DFT results

Compound  Symmetry  Case  Theory  Remark  Result
monoclinic hafnium oxide  No. 14  interstitial lithium next to a vacant hafnium site (Liᵢ–Va_Hf), charge -1, atom: Hf with 6 O at 2.04 to 2.21 Å, 3.7 Å from the defect  HSE06 ΔSCF on r²SCAN geometries  such values missed their lab check, which had only other elements; the frozen core may make Hf's shifts 10 to 20% too large  binding-energy shift of the Hf 4f photoemission peak from its position in the defect-free material -0.07 eV
a-HfO₂/a-SiO₂ stack  -  Hf atom (bonded to 1 H at 2.03 Å and 6 O at 2.05 to 2.19 Å; bonded to the added H; 3.5 Å into the amorphous HfO2 from the interface) at interstitial H (charge -1; 5.2 Å into the amorphous HfO2 from the interface) in a stack  PBEsol ΔSCF on HSE06 geometries  atoms' shifts narrowly missed their lab check; one small model of the interface; includes a wider rearrangement of the stack; the frozen core made Hf's shifts 21% too large in test molecules  ΔBE(Hf 4f) vs. the interior mean of defect-free amorphous HfO₂ -0.38 eV; initial-state Hf 4f CLS vs. the mean line of the defect-free a-HfO₂ interior -0.34 eV; Hf 4f binding energy shift arising from final-state effects, relative to the average line inside the amorphous HfO₂ in the absence of the defect -0.04 eV
hexagonal lanthanum oxide  No. 164  interstitial hydrogen next to hafnium at the lanthanum position (Hᵢ–Hf_La), charge 0, on the O site with 4 La at 2.37 to 2.45 Å, atom: Hf with 6 O at 2.09 to 2.18 Å, part of the defect  r²SCAN ΔSCF  such values missed their lab check, which had only other elements; the frozen core may make Hf's shifts 10 to 20% too large  Hf 4f core-level shift with respect to Hf_La in the +1 charge state -0.12 eV; initial-state contribution to the Hf 4f core-level shift relative to substitutional Hf on the La site in charge state +1 -0.12 eV; final-state contribution to the Hf 4f core-level shift relative to Hf on the La site in charge state +1 0.00 eV